Simulation summary

ScWN3 (R3c, no. 161)
functional: DFT-r2SCAN
remark: signs depend on the cell's orientation
electrooptic constant r33: 13.7 pm/V
electrooptic constant r51: 9.64 pm/V
electrooptic constant r13: 3.49 pm/V
electrooptic constant r22: 0.39 pm/V

Na2UBr6 (P-3m1, no. 164)
functional: r2SCAN+U
E_hull: 10 meV atom⁻¹
mass per unit volume: 4.26 g/cc

K3NpO4 (P2/c, no. 13)
functional: DFT-r2SCAN
u_rms(O) along a at 298 K: 0.104 Å
O rms displacement from equilibrium along b, ⟨u_b²⟩^(1/2), at 298 K: 0.102 Å
O c-axis RMS displacement at 298 K: 0.105 Å

Cs2CoF6 (Fm-3m, no. 225)
functional: r2SCAN+U and HSE06
optical dielectric constant: 2.21
ε_ionic: 2.61
n: 1.49
optical anisotropy Δn: 0.000
sub-gap reflectivity R: 0.038
electronic contribution to the polarizability: 12.1 Å³ per formula unit

Tl2CdSnTe4 (I-42m, no. 121)
functional: r2SCAN+SOC
remark: The undoped crystal's own electrons and holes change the coefficient by 10 μV/K or more up to 10¹⁸ per cm³ at 600 K and up to 10¹⁹ at 900 K, and the second set's often at heavier doping and lower temperature too. Those values, of which some even have their sign reversed, hang on the gap, and on giving electrons and holes the same relaxation time. r2SCAN usually makes a gap too narrow. HSE06 gives these bands a gap of 0.68 eV
S (undoped, 300 K): -340 uV/K
S (undoped, 600 K): -187 uV/K
S (undoped, 900 K): -137 uV/K

stillwellite-type LaSiBO5 (P3_1, no. 144)
functional: DFT-r2SCAN
averaged La self-IFC: 183 N/m
averaged Si self-IFC: 746 N/m
averaged B self-IFC: 493 N/m
averaged O self-IFC: 336 N/m

KNaZnO2 (C2/c, no. 15)
functional: DFT-r2SCAN
optical dielectric constant: 3.08
ε_ionic: 10.2
n: 1.76
optical anisotropy Δn: 0.114
sub-gap reflectivity R: 0.075
electronic contribution to the polarizability: 7.31 Å³ per formula unit

K4Y3SbSe8 (R-3m, no. 166)
functional: r2SCAN+rVV10
vibrational Helmholtz energy A_vib at 50 K: 23 meV atom⁻¹
vibrational Helmholtz energy A_vib at 100 K: 18 meV atom⁻¹
vibrational Helmholtz energy A_vib at 200 K: -6 meV atom⁻¹
vibrational Helmholtz energy A_vib at 298 K: -41 meV atom⁻¹
vibrational Helmholtz energy A_vib at 600 K: -193 meV atom⁻¹
vibrational Helmholtz energy A_vib at 1000 K: -455 meV atom⁻¹

ordered Ge0.125Si0.875O2 (P3_121, no. 152)
functional: DFT-r2SCAN
position of the strongest Raman peak: 458 1/cm
area percentage of the strongest Raman peak: 48
scattering efficiency of the strongest Raman-active phonon: 49 ×10⁻⁹ per cm per sr
spectrally integrated Raman efficiency (all bands): 100 ×10⁻⁹ per cm per sr
directionally averaged high-frequency permittivity: 2.44

Ca(BF4)2 (C2/m, no. 12), conduction-band electrons
functional: HSE06+SOC
thermoelectric power at 900 K and a carrier density of 1e+18 cm⁻³: -590 uV/K
thermoelectric power at 900 K and a carrier density of 1e+19 cm⁻³: -393 uV/K
thermoelectric power at 900 K and a carrier density of 1e+20 cm⁻³: -203 uV/K
thermoelectric power at 900 K and a carrier density of 1e+21 cm⁻³: -63 uV/K

Sr2CaBi2 (P-3m1, no. 164), hole carriers
functional: HSE06+SOC
thermoelectric power at 300 K and a carrier density of 1e+18 cm⁻³: 370 uV/K
thermoelectric power at 300 K and a carrier density of 1e+19 cm⁻³: 195 uV/K
thermoelectric power at 300 K and a carrier density of 1e+20 cm⁻³: 73 uV/K
thermoelectric power at 300 K and a carrier density of 1e+21 cm⁻³: 18 uV/K

NiSbF5 (P-1, no. 2)
functional: r2SCAN+U
largest phonon frequency in the Brillouin zone: 562 1/cm
highest LO phonon frequency at Γ: 562 1/cm
first moment of the normalized phonon density of states: 260 1/cm
first-moment Debye temperature: 500 K
width of the largest phonon bandgap: 0 1/cm
E_ZPE: 48.4 meV atom⁻¹